DFT results

Formula & Symmetry & Functional & Result & lab value \\
\hline
W$_6$PtAg & Pm$\bar{3}$ & PET-OMAD-S (machine-learned potential) & G$_H$ 79.92 GPa; aggregate Young's modulus Y (VRH) 219.3 GPa; single-crystal elastic constant C11 525.7 GPa; single-crystal elastic constant C12 166.1 GPa; single-crystal elastic constant C44 43.17 GPa; ν$_{VRH}$ 0.372 & - \\
Nb2CoIr3 & R-3m & SevenNet-0 (machine-learned potential) & G$_H$ 57.34 GPa; aggregate Young's modulus Y (VRH) 160.3 GPa; single-crystal elastic constant C11 336.7 GPa; single-crystal elastic constant C12 220.5 GPa; single-crystal elastic constant C13 214.3 GPa; single-crystal elastic constant C33 399.1 GPa & - \\
Zr$_2$PtNiGe$_2$ & P$\bar{4}$m2 & PET-OMat-S (machine-learned potential) & G$_H$ 69.06 GPa; aggregate Young's modulus Y (VRH) 177.9 GPa; single-crystal elastic constant C11 229.1 GPa; single-crystal elastic constant C12 83.88 GPa; single-crystal elastic constant C13 101.7 GPa; single-crystal elastic constant C33 225.2 GPa & - \\
ordered CdS$_{0.25}$Se$_{0.25}$Te$_{0.5}$ & Cm & Stillinger-Weber (force field) & G$_H$ 25.25 GPa; aggregate Young's modulus Y (VRH) 64.48 GPa; ν$_{VRH}$ 0.277; longitudinal sound velocity v$_l$ (polycrystalline) 3.803 km/s; shear sound speed (polycrystalline) 2.112 km/s; Debye temperature from elastic wave velocities 225.6 K & - \\
BaMgAu$_2$Al$_2$ & P$\bar{3}$m1 & MACE-MPA-0 (machine-learned potential) & G$_H$ 26.75 GPa; aggregate Young's modulus Y (VRH) 69.18 GPa; single-crystal elastic constant C11 110.9 GPa; single-crystal elastic constant C12 51.08 GPa; single-crystal elastic constant C13 31.04 GPa; single-crystal elastic constant C33 72.65 GPa & - \\
V$_4$C & I4$_1$/amd & PET-OMat-S (machine-learned potential) & G$_H$ 80.14 GPa; aggregate Young's modulus Y (VRH) 214.1 GPa; single-crystal elastic constant C11 388.3 GPa; single-crystal elastic constant C12 140.3 GPa; single-crystal elastic constant C13 130.9 GPa; single-crystal elastic constant C33 379.1 GPa & - \\
Sr$_2$K$_2$AsPO$_8$ & Amm2 & PBEsol & G$_H$ 34.73 GPa; aggregate Young's modulus Y (VRH) 88.57 GPa; ν$_{VRH}$ 0.275; longitudinal sound velocity v$_l$ (polycrystalline) 5.490 km/s; shear sound speed (polycrystalline) 3.059 km/s & - \\
AuNiSb & F-43m & MACE-MPA-0 (machine-learned potential) & G$_H$ 13.22 GPa; aggregate Young's modulus Y (VRH) 37.97 GPa; single-crystal elastic constant C11 128.8 GPa; single-crystal elastic constant C12 82.88 GPa; single-crystal elastic constant C44 8.98 GPa; ν$_{VRH}$ 0.436 & - \\
TaAsO$_5$ & P4/n & SevenNet-0 (machine-learned potential) & G$_H$ 55.10 GPa; aggregate Young's modulus Y (VRH) 129.5 GPa; single-crystal elastic constant C11 167.0 GPa; single-crystal elastic constant C12 -19.04 GPa; single-crystal elastic constant C13 40.14 GPa; single-crystal elastic constant C33 147.8 GPa & - \\
HfGe$_3$O$_8$ & Cmmm & r²SCAN & G$_H$ 132.8 GPa; aggregate Young's modulus Y (VRH) 336.9 GPa; ν$_{VRH}$ 0.269; longitudinal sound velocity v$_l$ (polycrystalline) 7.651 km/s; shear sound speed (polycrystalline) 4.303 km/s & - \\
Ca$_4$ZnAl & P4/mmm & PET-OMat-S (machine-learned potential) & G$_H$ 17.98 GPa; aggregate Young's modulus Y (VRH) 43.37 GPa; single-crystal elastic constant C11 48.08 GPa; single-crystal elastic constant C12 11.09 GPa; single-crystal elastic constant C13 17.09 GPa; single-crystal elastic constant C33 35.60 GPa & - \\
beta-BeO & - & r²SCAN & G$_H$ 138.2 GPa; aggregate Young's modulus Y (VRH) 339.6 GPa; single-crystal elastic constant C11 345.2 GPa; single-crystal elastic constant C12 135.5 GPa; single-crystal elastic constant C13 111.6 GPa & BeO (P63mc): shear modulus = 143 GPa (ceramic, not fully dense, 2.84 g/cm3, ultrasonic velocity), Young's modulus = 400 GPa (ceramic, hot pressed) \\